Computed values

HfMoSn2Se8 (space group C2/m), two-dimensional crystal, thickness 1 layer
functional: HSE06 hybrid DFT
remark: not the ground state; doubtful: it includes the strain energy of another functional's geometry
formation energy: -0.63 eV per atom

Ag3Cd2BiO6 (space group C2/m), As substituting for O (site 2 of 2), 1 in 18
functional: optPBE-vdW
remark: doubtful: the average over energy may be far from the value at the Fermi level itself, and can even change the other way
density of states within about 0.4 eV of the Fermi level: 0.174 states/eV per atom

Co2Ag3Al3 (space group Cm)
functional: PET-OMat-S (machine-learned potential)
shear modulus (Hill average): 27.57 GPa
Young's modulus (Hill average): 76.72 GPa
Poisson's ratio (Hill average): 0.391
longitudinal speed of sound in a polycrystal: 4.553 km/s
transverse speed of sound in a polycrystal: 1.924 km/s
elastic Debye temperature: 265.2 K

HfPd2In (space group P4/mmm), Pb substituting for In, under +1.6% of biaxial strain in the (001) plane (on the ordered crystal's own axes), 1 in 8
functional: PET-MAD-S 1.6 (machine-learned potential)
substitution energy: 0.63 eV

Sn4BiTe5 (space group I4/m)
functional: DFT-LDA
density of states within about 0.2 eV of the Fermi level: 0.446 states/eV per atom

Rh5Zn (space group P4/mmm), (101)-oriented surface, t_film = 7.8 Å
functional: DFT-LDA
density of states within about 0.2 eV of the Fermi level: 1.462 states/eV per atom

ZrSi2 (space group C2/c), substitutional Na on the Zr site, 1/10 substitution
functional: DFT (PBEsol)
density of states within about 0.4 eV of the Fermi level: 0.217 states/eV per atom

MgZn5O6 (space group Pm), neutral F interstitial, 24-atom cell
functional: r2SCAN meta-GGA
largest shift of a host atom: 0.165 Å

CaZrIr2Al (space group I-4m2), (100)-oriented surface, t_film = 6.3 Å
functional: DFT-LDA
remark: doubtful
density of states within about 0.2 eV of the Fermi level: 0.562 states/eV per atom

RhNi3Se8 (space group P-3m1)
functional: r2SCAN+rVV10
lattice constant a: 7.169 Å
lattice constant c: 4.978 Å
density: 6.826 g/cm³
mean distance to the nearest neighbour: 2.392 Å
mean distance from Ni to its 6 nearest neighbours: 2.389 Å

La2GaTe (space group Cmcm), (001) surface, 8.7 Å film
functional: mBEEF
work function: 2.94 eV

YbIn3 (space group Pm-3m)
functional: MVS
density of states within about 0.2 eV of the Fermi level: 0.320 states/eV per atom
mean Fermi velocity: 10.95 10⁵ m/s

O3-NaTiS2 (space group R-3m), neutral Ti vacancy, 28-atom cell, from the pure elements
functional: r2SCAN meta-GGA
formation energy: 2.94 eV

KLiCd3O4 (space group Cm)
functional: r2SCAN meta-GGA
formation energy: -1.39 eV per atom

AuSn (space group Pnma), (100)-oriented surface, t_film = 4.3 Å
functional: HSE06 hybrid DFT
work function: 4.34 eV

ScCoAl5 (space group P4/mmm)
functional: DFT (PBEsol)
density of states within about 0.4 eV of the Fermi level: 0.335 states/eV per atom